## InGaZnO4 (amorphous), H atom (neighbours Zn at 1.90 Å (which has 4 O), In at 1.91 Å (4 O); nearest O at 2.70 and 2.75 Å) at an O vacancy holding one H (charge +1; as H on metal; the missing O was bonded to 1 In, 2 Ga and 1 Zn; nearest metals Zn at 2.0 Å, Ga at 2.2 Å, In at 2.3 Å, Zn at 3.3 Å and Ga at 3.4 Å)
LAK on r2SCAN geometries results
remark: such values missed their lab check, which had only other elements; a learned potential made the glass; includes a lasting rearrangement of the glass
²H quadrupolar coupling constant (C_Q): 0.048 MHz
EFG tensor asymmetry: 0.09